1. wz-AlN:Zn,Hf with 8.33% Zn and 8.33% Hf as percentages of all cation sites, stress-free, Al40Zn4Hf4N48 SQS supercell, one configuration: r2SCAN (remark: the same calculation in r2SCAN+rVV10 missed its lab check) in-plane optical dielectric constant (perpendicular to c) 4.59, electronic contribution-only relative permittivity ε∞,33, 3 ∥ c 4.87
2. pyridine adsorbed on diamond(100)-(2×1), with one H on each dimer atom, adsorbed as the whole molecule, 0.99 per square nanometre: r2SCAN+rVV10 (remark: not checked against measurements) adsorption energy, negative when adsorption is favourable -0.41 eV
3. clean Si(001)-2×1, band of the bend of SiH bonded to two Cl and Ge (the higher in wavenumber of 2 such; one mode per cell) at the reacting site after the step SiH2Cl2(g) → SiHCl2* + H* (at the two atoms of one dimer (bare Si and bare Ge)), 2.4 nm² cell: rev-vdW-DF2 (remark: the product may have lower forms) band position (harmonic approximation) 745 cm-1
4. HfSiO4 in I41/amd, vacancy-vacancy pair (V_O–V_Hf), energetically preferred configuration in each charge state: DD-r2SCAN (remark: the supercell may bias an open shell's anisotropy; not checked against measurements) lowest principal value of the elastic dipole tensor for q = -3, EF = E_VBM (positive = expansive) 8.1 eV, intermediate principal value of the elastic dipole tensor (positive = expansive) for charge state -3, Fermi level at the VBM 11.7 eV, highest principal component of the elastic dipole tensor, P_max (charge state -3, Fermi level at the valence band maximum, positive for expansion of the host) 20.8 eV
5. InF3(01-12), ligand transfer F* + AlCl(CH3)2 → CH3* + AlFCl(CH3), which hands CH3 to a top In atom (originally bonded to 6 F), 1.17 nm² slab cell: r2SCAN+rVV10 zero-point correction to the activation barrier from the adsorbed state 0.01 eV, zero-point correction to the apparent activation barrier, measured from the separated reactants 0.03 eV, zero-point correction to the adsorption energy before reaction 0.02 eV, ZPE(separated products) − ZPE(separated reactants) 0.02 eV
6. α-cristobalite SiO2(101) with a single-silanol density of 4.9 nm⁻², band of the O-H stretch of weakly hydrogen-bonded OH bonded to Si (2 modes per cell) at the reacting site before the step O-H* + SiMe2(NMe2)2 → O-SiMe(NMe2)2* + CH4, 1.6 nm² per periodic cell: r2SCAN+rVV10 bond length averaged over the stretching bonds 0.968 Å, Cartesian IFC between the bonded atoms in the bond direction 47.1 eV/Å², hydrogen-bonding distance r(H···O) 2.30 Å
7. non-crystalline In-Ga oxide of metal composition In:Ga = 3:1, O atom (bonded to 3 In and 1 Ga; 2.77 Å from the defect) at an O vacancy (charge 0; the missing O was bonded to 4 In; nearest metals In at 1.8 Å, In at 2.2 Å, In at 2.3 Å, In at 2.4 Å and Ga at 3.6 Å): LAK on r2SCAN geometries (remark: such values missed their lab check; a learned potential made the glass) C_Q(¹⁷O) -2.91 MHz
8. AlN in the wurtzite structure, (0001) film under -3% biaxial strain, lowest of the unconstrained polarization-reversal paths found, 48 f.u. reversed: LDA (remark: not checked against measurements) ferroelectric switching barrier 113.0 meV per formula unit